Calculated properties

DFT-PBEsol predicts that Mg3ZnO4 (P3m1) has a volume of 11.9 Å³/atom.